Task: estimate the HSE result for a regular Si-Si bond near the nitrided SiO2/Si(001) interface (Δz = 1.2 Å into Si from interface 1, bonded to 1 N, 3 Si) (remark: one site in one model; shallow levels aren't counted).
Answer: stable charge across the gap of Si 0.00 e